Computed values

the AgCuIn4(100) surface (space group I422) (6.8 Å film) was studied in PBEsol, where its γ_surf equals 0.66 J/m².

the α-Ca(110) surface (9.8 Å film) was studied in PBEsol (remark: doubtful: it includes the strain energy of another functional's geometry), where its γ_surf equals 0.58 J/m².

Within r2SCAN, the B2 TiRu(110) surface (space group Pm-3m) (6.5 Å film) (remark: doubtful: it includes the strain energy of another functional's geometry) is found to have a γ_surf of 2.84 J/m².

Within PBE, the (110) surface of beta-Cu2P2O7 (space group C2/m) (15.6 Å film) (remark: doubtful) is found to have a γ_surf of 0.32 J/m².

the MgZn3O4(010) surface (space group Amm2) (11.9 Å film) was studied in CHGNet 0.3.0 (machine-learned potential), where its γ_surf equals 2.10 J/m².

the hcp Ag(0001) surface (space group P6_3/mmc) (12.0 Å film) was studied in PET-OMat-S (machine-learned potential), where its γ_surf equals 0.69 J/m². In the lab, Ag (Fm-3m) shows a mean surface energy of 1.14 J/m² (crystal-vapour).

Within PBE, the (111) surface of CaF2 (space group Fm-3m) (12.6 Å film) is found to have a γ_surf of 0.41 J/m². In experiments on it, the surface energy is 0.45 J/m² ((111) face, 298 K).

Within PET-OMAD-S (machine-learned potential), the (100) surface of In2PBr (space group Pmn21) (4.1 Å film) is found to have a γ_surf of 0.11 J/m².

Within SevenNet-l3i5 (machine-learned potential), the (110) surface of Li2O (space group Fm-3m) (4.9 Å film) is found to have a γ_surf of 0.93 J/m².

the Si2CN4(100) surface (space group Aea2) (13.8 Å film) was studied in PBE (remark: doubtful: it includes the strain energy of another functional's geometry), where its γ_surf equals 1.21 J/m².

Within PET-OMat-S (machine-learned potential), the 4H-ZnS(10-10) surface (10.0 Å film) is found to have a γ_surf of 0.50 J/m².

Within PET-OMat-S (machine-learned potential), the MgSiN2(10-10) surface (space group R-3m) (5.7 Å film) is found to have a γ_surf of 3.20 J/m².

Within r2SCAN, the (010) surface of PdSe2 (space group Pa-3) (6.3 Å film) (remark: doubtful: it includes the strain energy of another functional's geometry) is found to have a γ_surf of 0.26 J/m².

The (111) surface of RhAl3 (space group Pm-3m) (8.9 Å film) was studied in WC (remark: doubtful: it includes the strain energy of another functional's geometry), where its γ_surf equals 0.81 J/m².

Within r2SCAN, the body-centered cubic K(111) surface (7.6 Å film) (remark: doubtful: it includes the strain energy of another functional's geometry) is found to have a γ_surf of 0.15 J/m². Experiment gives K (bcc, Im-3m) a mean surface energy of 0.149 J/m².

the MgBe2As2(11-20) surface (space group P-3m1) (7.5 Å film) was studied in LAK (remark: doubtful: it includes the strain energy of another functional's geometry), where its γ_surf equals 0.63 J/m².